{"formula": "GeSe", "case": "sheet, uniaxial strain εxx = +1.6%, x ∥ shortest lattice vector", "xc": "LDA", "mean electron mass [electron masses]": 0.22}
{"formula": "GeSb2Te4", "sg": "R-3m", "case": "(0001)-plane biaxial strain: +1%", "xc": "LDA", "remark": "doubtful", "density of states within about 0.2 eV of the Fermi level [states/eV per atom]": 0.350}
{"formula": "Ge3N2O3", "sg": "Cmc21", "xc": "PBEsol", "remark": "doubtful: it includes the strain energy of another functional's geometry", "energy of formation [eV per atom]": -0.89}
{"formula": "Ba2CuHgO4", "sg": "P4/mmm", "case": "(100)-plane biaxial strain: +1.6%", "xc": "PBEsol", "density of states within about 0.2 eV of the Fermi level [states/eV per atom]": 0.090, "energy relative to the unstrained cell [meV/atom]": 3.347, "mean in-plane stress, positive in tension [GPa]": 2.011}
{"formula": "As2MgSi", "sg": "R-3m", "xc": "PBE+D3(BJ)", "density of states within about 0.2 eV of the Fermi level [states/eV per atom]": 0.436, "mean Fermi velocity [10⁵ m/s]": 6.267}
{"formula": "GaN6Sc5", "sg": "C2/m", "xc": "HSE06", "calculated band gap [eV]": 1.26}
{"formula": "rock salt CdTe", "sg": "Fm-3m", "xc": "r2SCAN", "elastic constant C44 [GPa]": 19.44, "Poisson's ratio (Hill average)": 0.317, "longitudinal speed of sound in a polycrystal [km/s]": 3.445, "transverse speed of sound in a polycrystal [km/s]": 1.785, "elastic Debye temperature [K]": 195.3, "expt.": "CdTe (F-43m): Poisson's ratio 0.4, Debye temperature 162.7 K (single crystal, from elastic constants); CdTe (zincblende, F-43m): longitudinal speed of sound 3.4 km/s (300 K), transverse speed of sound 1.7 km/s (300 K)"}
{"formula": "ordered CdS0.4Se0.2Te0.4", "sg": "I-4m2", "case": "+2.4% uniaxial strain parallel to [001]", "xc": "LAK", "calculated smallest direct gap [eV]": 0.938}
{"formula": "Co2FePt", "sg": "C2/m", "xc": "SCAN", "net moment [μB per atom]": 1.82}
{"formula": "Ge2NiZr", "sg": "Pmn2_1", "case": "(001)-plane biaxial strain: +0.5%", "xc": "PET-OMAD-S (machine-learned potential)", "volume [Å³ per atom]": 15.9}
{"formula": "Fe10GdV2", "sg": "Immm", "xc": "PBE+U", "largest spin moment on one atom [μB]": 7.040}
{"formula": "HgAsSe3", "sg": "C2/m", "xc": "vdW-DF-cx", "remark": "doubtful", "volume [Å³ per atom]": 25.8}
{"formula": "CaCl2O2Ti", "sg": "Pmm2", "xc": "vdW-DF-cx", "remark": "doubtful", "mean electron mass [electron masses]": 1.01}
{"formula": "InGa2AlSb4", "sg": "R3m", "xc": "r2SCAN", "volume [Å³ per atom]": 30.6}
{"formula": "BeGa2O4", "sg": "P2_1/m", "case": "(001)-plane biaxial strain: +1.2%", "xc": "PET-OMat-S+D3(BJ) (machine-learned potential)", "lowest optical phonon at the zone centre (negative if imaginary) [cm⁻¹]": 76.22}
{"formula": "MnVP2", "sg": "Pmn21", "case": "-3% uniaxial strain along [100]", "xc": "PBEsol", "volume [Å³ per atom]": 11.8}
{"formula": "ordered PdGe0.25Si0.75", "sg": "Pm", "case": "(010)-plane biaxial strain: -3%", "xc": "PBE", "volume [Å³ per atom]": 15.2}
{"formula": "ordered Mg0.25Cd0.5Zn0.25S", "sg": "P3m1", "case": "+1.6% strain along [11-20], no Poisson relaxation", "xc": "PBEsol", "mean electron mass [electron masses]": 0.16}
{"formula": "rutile (O2Ti)", "case": "+2.25% biaxial strain in (001), no Poisson relaxation", "xc": "MACE-MPA-0 (machine-learned potential)", "remark": "without LO-TO splitting", "top optical phonon [cm⁻¹]": 710, "expt.": "unstrained O2Ti (rutile, P42/mnm): highest zone-centre phonon 826 cm⁻¹ (B2g, highest Raman-active mode)"}
{"formula": "H4K2Na2S3Se", "sg": "Cm", "case": "shear strain of +6.75% between the [100] and [010] directions", "xc": "HSE03", "calculated band gap [eV]": 3.71}
{"formula": "Li4TaCo3O8", "sg": "R-3m", "case": "-4.5% uniaxial strain along [0001]", "xc": "PBEsol", "volume [Å³ per atom]": 8.7}
{"formula": "Ba2TiSnO6", "sg": "Fm-3m", "case": "at 3 GPa", "xc": "PBEsol", "volume [Å³ per atom]": 13.0}
{"formula": "ordered Sn0.5Ge0.5O2", "sg": "Pmn2_1", "case": "+4.5% uniaxial strain parallel to [100]", "xc": "PBEsol", "calculated band gap [eV]": 0.69}
{"formula": "GeHfO4", "sg": "P-42_1m", "case": "(001)-plane biaxial strain: -1.2%", "xc": "PBE0@PBE", "calculated smallest direct gap [eV]": 5.264}